With HSE06, we obtain for AgGaSnS4 in No. 82 a calculated energy gap of 2.59 eV.